OH-terminated a-Al2O3 (rearranged) after substitution of Cl for 3.6 OH per nm², removal of one surface atom as AlCl3(g), 1.11 nm² cell by RPBE//r2SCAN+rVV10 (remark: not checked against measurements; a rebuilt layer, which a real surface needn't reach; an upper bound; one patch of a glass that a learned potential made) -> energy of removal at the most favourable site found, using surface ligands where any are needed 3.96 eV
the gas-phase reaction YCp2(CF3) → YCp2 + CF3 by a collision-limit estimate on ωB97M(2)//PBE0-D3(BJ) (remark: not checked against measurements) -> log10 of an upper bound on the high-pressure rate constant in s⁻¹ at 200 °C -21.4, log10 of an upper bound on the high-pressure rate constant in s⁻¹ at 300 °C -14.4, log10 of an upper bound on the high-pressure rate constant in s⁻¹ at 400 °C -9.5
surface reaction HCOOH_ads → HCOO_ads + H_ads on Rh(111) with 4.0 × 10¹⁴ cm⁻² of preadsorbed C, 1.01 nm² cell by optB88-vdW//rev-vdW-DF2 (remark: not checked against measurements) -> surface reaction energy ΔE, each adsorbate in its own cell -0.22 eV
cubic Ge (space group #227), in shear on (111) along [11-2], other stresses relaxed by RPBE (remark: the same calculation in r2SCAN missed its lab check) -> ideal shear strength τ_max (first peak of true stress vs. strain) 4.96 GPa
[In(HSO4)(H2O)5]²⁺ in aqueous solution, octahedral, singlet, ligand bound by 1 sulfuryl O, protonated at sulfuryl O; ligand, in any protonation state: sulfate by ωB97M-V/SMD//B3LYP-D4 with no outer waters -> Wiberg bond order from In to the ligand's sulfuryl O 0.36, In–O(water) Wiberg bond order 0.33
β-Si3N4(0001) with 6.0 NH2 and 6.0 NH per nm², band of the antisymmetric N-H stretch of NH2 bonded to Hf (one mode per cell) at the reacting site after the step N-HfCl3* + NH3 → N-HfCl2(NH2)* + HCl (earlier: HfCl4 binds at N-H and loses Cl as HCl), 1.5 nm² cell by GGA-PBEsol (remark: such values missed their lab check in r2SCAN+rVV10; the product may have lower forms) -> harmonic frequency ω 3441 cm-1
SOCl2 adsorbed on silicon (100)-(2×1) with one OH and one H on every dimer, the OH groups lined up on the same side of the row, coverage 0.85 per nm², intact by rev-vdW-DF2//r2SCAN+rVV10 (remark: not checked against measurements; at best metastable, as a reacted form is lower in r2SCAN+rVV10) -> E_slab+ads − E_slab − E_ads,free -0.49 eV
water attack on cluster-modeled SiGe (Si(SiH3)2(OH)-GeH3) with Si-Ge bond rupture in aqueous solution, 3 further explicit waters, in pure water, direct path with no adduct by ωB97M-V/SMD//B3LYP-D4 (remark: this method missed its lab check) -> Gibbs free energy of association of the separated reactants into the reactant complex at 25 °C 11.9 kJ/mol, relative Gibbs energy ΔG of the intermediate (bond cleaved, incoming group bound to the central atom, 25 °C, separated reactants as zero) 74.8 kJ/mol, Gibbs free energy of the product complex relative to the separated reactants at 25 °C -61.1 kJ/mol
non-crystalline InGaZnO4 formed by cooling at 270 kelvin per picosecond, O atom (bonded to 1 Ga and 2 Zn; 3.72 Å from the defect) at an O vacancy holding two H (charge +2; as one H on metal and a hydroxyl; the missing O was bonded to 2 In and 1 Ga; nearest metals Ga at 1.8 Å, In at 2.4 Å, Zn at 2.9 Å, In at 3.0 Å and In at 3.7 Å) by r²SCAN (remark: not checked against measurements; a learned potential made the glass; without the cell's charged background, about 0.2 eV higher per unit of positive charge; with the core hole its sign may differ) -> initial-state O 1s core-level shift (CLS) from the mean O binding energy in the defect-free film 0.26 eV, O 1s binding energy shift without final-state effects, relative to the same atom in the absence of the defect 0.15 eV
amorphous indium zinc oxide with an atomic In:Zn ratio of 1:1, In atom (bonded to 5 O and 1 H; to 5 O without the defect; 1.94 Å from the defect) at interstitial H (charge -1; as H on metal; nearest metals Zn at 1.6 Å, In at 1.9 Å, Zn at 2.4 Å, Zn at 2.7 Å and In at 2.8 Å) by r²SCAN (remark: not checked against measurements; a learned potential made the glass; usually not the lowest form at this charge; without the cell's charged background, about 0.2 eV higher per unit of positive charge; with the core hole its sign may differ) -> initial-state In 1s core-level shift (CLS) from the mean In binding energy in the defect-free film 0.12 eV, In 1s binding energy shift without final-state effects, relative to the same atom in the absence of the defect -0.22 eV
dissociation of adsorbed CH3Cl into CH3* and Cl* on Si-terminated t-MoSi2(112) (tetragonal) by r2SCAN+rVV10//rev-vdW-DF2 (remark: the same calculation in rev-vdW-DF2 missed its lab check) -> activation energy from the adsorbed reactant 0.73 eV, apparent activation energy relative to the gas-phase reactant 0.33 eV
adsorbate-free Ru(0001), band of the in-plane vibration of H bonded to three Ru (the lower in wavenumber of 2 such; one mode per cell) at the reacting site after the step N2H4 → NHNH2* + H* (N2H4 dissociates at a bond to H), 1.0 nm² cell by r2SCAN+rVV10 (remark: not checked against measurements; the product may have lower forms) -> IR intensity per cell with the field normal to the surface 0.0 km/mol
chain-C6 adsorbed on Si-terminated CoSi2(111), chain-C6: a chain of bare carbon atoms by optB88-vdW//rev-vdW-DF2 (remark: the same calculation in rev-vdW-DF2 missed its lab check; the surface itself rearranges) -> energy of formation from CH4(g) and H2(g) 11.62 eV
the reaction AlH(CH3)2* → AlH(CH3)* + CH3* on Al-terminated θ-CuAl2(001) by harmonic transition-state theory on RPBE//rev-vdW-DF2 -> lg(k_fwd/s⁻¹) at 200 °C 8.5, lg(k_fwd/s⁻¹) at 300 °C 9.0, lg(k_fwd/s⁻¹) at 400 °C 9.4, log10 of the reverse rate coefficient in s⁻¹ per surface site at 300 °C, for unit coverages of the reacting species 7.4, log10 of the reactive sticking probability at 300 °C -0.4
hydroxylated monoclinic ZrO2(-111), with 4.5 bridging OH per nm², C atom (in C2H3O2; bonded to 3 H and C) of reacted acetic acid (split into C2H3O2 (on Zr) and H (on O)), coverage 0.75 per nm² by r2SCAN on r2SCAN+rVV10 geometries (remark: other products may be lower) -> atoms-in-molecules (AIM) charge on C in the ground state -0.10 e, Bader charge of C with the core hole (hole charge included) -1.15 e, increase in the adsorbate's Bader electron population with the core hole (an overestimate of the charge transfer) 0.15
Hf (hcp) bicrystal with a (11-27) symmetric tilt boundary, rotation axis [1-100] by r²SCAN (remark: may depend on the cell's size) -> largest cavity radius, center to nearest nucleus 2.35 Å
the gas-phase ion-pair formation e⁻ + GeMe(OH)2 → GeMe(OH)⁺ + OH⁻ + e⁻ by PBE0-D3(BJ)//ωB97X-D3(BJ) (remark: not checked against measurements) -> thermodynamic threshold energy at 0 K 9.50 eV
pair of neutral He and Mn atoms in vacuum, lowest electronic state found, relative to the separate atoms by scalar-relativistic Hartree-Fock (remark: not checked against measurements) -> pair interaction energy at an interatomic distance of 0.05 Å 10029.8 eV, pair interaction energy at an interatomic distance of 0.07 Å 6350.3 eV, pair interaction energy at an interatomic distance of 0.1 Å 3760.6 eV, pair interaction energy at an interatomic distance of 0.125 Å 2654.5 eV, pair interaction energy at an interatomic distance of 0.15 Å 1971.1 eV, pair interaction energy at an interatomic distance of 0.2 Å 1184.5 eV
interstitial C near the interface of SiO2 on the polar faces of 4H-SiC, 4.2 Å into the 4H-SiC from interface 1, the Si face, (0001), of 4H-SiC against SiO2, bonded to 1 C + 2 Si at charge +2, bonded to 1 C + 3 Si at charge -2 by HSE (remark: one site in one model; a lower state of another sort isn't counted; this method missed its lab check) -> E_t − E_v (+2/+1), 4H-SiC 0.73 eV, thermodynamic charge-transition level ε(+2/+1) below the conduction-band minimum of 4H-SiC 2.40 eV, (+2/+1) charge transition level above the a-SiO2 VBM 2.85 eV, trap depth below the conduction band of amorphous SiO2, +2/+1 transition 4.62 eV, E_t − E_v (+1/0), 4H-SiC 1.51 eV, thermodynamic charge-transition level ε(+1/0) below the conduction-band minimum of 4H-SiC 1.62 eV
gaseous Si(O)H(OH), name: hydrido(hydroxo)oxosilicon by ωB97M-V//ωB97X-D3(BJ) -> ΔE_relax (cation, neutral geometry → cation geometry) -0.49 eV
gas-phase protolysis Ir(MeCp)(cod) + CH3OH → Ir(CH3O)(cod) + MeCpH, MeCpH: 1-methylcyclopentadiene, cod: 1,5-cyclooctadiene by ωB97M-V//ωB97X-D3(BJ) (remark: this method missed its lab check on transition metals' reaction enthalpies) -> ΔH_r(T = 298 K) 195.6 kJ/mol, molar Gibbs energy change on reaction at 100 °C and a pressure of 1 bar 183.3 kJ/mol, molar Gibbs energy change on reaction at 200 °C and a pressure of 1 bar 180.1 kJ/mol, molar Gibbs energy change on reaction at 300 °C and a pressure of 1 bar 176.9 kJ/mol, molar Gibbs energy change on reaction at 400 °C and a pressure of 1 bar 173.8 kJ/mol
gaseous OsCl4, name: osmium tetrachloride by ωB97M-V//ωB97X-D3(BJ) (remark: a ground state's spin is unsure) -> ΔE_relax (cation, neutral geometry → cation geometry) -1.10 eV, energy change on structural relaxation of the anion after vertical electron attachment -0.50 eV
reaction W((CH3)3CN)2(N(CH3)2)2* → W((CH3)3CN)2(N(CH3)2)* + N(CH3)2* on W(110) by rev-vdW-DF2 (remark: this method puts whole depositions too far uphill) -> surface reaction energy ΔE, each adsorbate in its own cell -0.97 eV
gas-phase dissociation PCl2(OSiMe3) → PCl(OSiMe3) + Cl by r2SCAN-D4//ωB97X-D3(BJ) (remark: not checked against measurements) -> bond dissociation energy at 0 K 3.49 eV
Al(C2H5)2F adsorbed on Al/Co-terminated CoAl(110) by rev-vdW-DF2 (remark: this method missed its lab check on binding energies; some starts fell apart, so it may be short-lived) -> harmonic free energy of adsorption at 10 Pa and 200 °C -0.33 eV, harmonic free energy of adsorption at 10 Pa and 300 °C -0.03 eV, harmonic free energy of adsorption at 10 Pa and 400 °C 0.26 eV
interstitial H at the Si-terminated CoSi2(111)–N-terminated WC-type TaN(0001) coincidence boundary, one solute atom per 0.86 nm², matched at 7:12 surface cells, rotated by 10.9°, TaN strained by -2.2% and -2.2% by r²SCAN (remark: not checked against measurements; an idealized interface, with no sites tried inside the TaN; a lower structure may exist; the clean interface may be only metastable; the conductor would break within itself first; the fracture surfaces are metastable) -> fracture-surface segregation energy of an interstitial solute relative to bulk CoSi2, solute on the CoSi2 side (negative if bound) -1.45 eV
second transition structure in the reaction where HF cleaves the Si–N bond of Si(OH)3–NHSiH3 (a molecular model of silicon nitride) in water, 3 further explicit waters, etchant at 1 mol/L, associative path; at this point: Si-N breaks by ωB97M-V/SMD//B3LYP-D4 -> Wiberg bond order (WBO) of the silicon–nitrogen bond to the leaving group 0.21, net atomic charge of the silicon centre from intrinsic atomic orbitals 1.93 e, IAO charge q(N) of the leaving atom -0.97 e
gaseous PdH(acac), name: (acetylacetonato)hydridopalladium by ωB97X-D3(BJ) -> Hirshfeld charge of the palladium atom 0.53 e, partial charge (Hirshfeld) of the lone H on central Pd -0.14 e, Hirshfeld charge on the acac ligand -0.39 e
1.56 at.% C-substituted Ge (Fd-3m, impurity density 6.8×10²⁰ cm⁻³), periodic array of neutral dopants, at the undoped r2SCAN lattice, no spin-orbit coupling, conduction band edge taken at L by LAK on r2SCAN geometries (remark: not checked against measurements) -> number of free carriers per dopant atom in the host bands 0.00
(-111)-oriented monoclinic HfO2 after surface hydroxylation (2.3 × 10¹⁴ terminal and 2.3 × 10¹⁴ bridging OH groups/cm²), adsorbed product of the step O-H* + RuCp2 → O-Ru(C5H5)* + CpH, coverage 0.76 per nm² by r2SCAN on r2SCAN+rVV10 geometries (remark: the product may have lower forms) -> E_vac(with adsorbate) − E_vac(without adsorbate) -0.37 eV
ion-pair production in the gas phase (e + InH2F → InHF⁺ + H⁻ + e) by CCSD(T)//ωB97X-D3(BJ) (remark: not checked against measurements) -> thermodynamic threshold energy at 0 K 9.91 eV
the gas-phase reaction Se(hmds)2 → Se(hmds) + hmds, hmds: bis(trimethylsilyl)amido by a collision-limit estimate on ωB97M-V//PBE0-D3(BJ) (remark: not checked against measurements) -> log10 of an upper bound on the high-pressure rate constant in s⁻¹ at 200 °C -3.3, log10 of an upper bound on the high-pressure rate constant in s⁻¹ at 300 °C 1.2, log10 of an upper bound on the high-pressure rate constant in s⁻¹ at 400 °C 4.4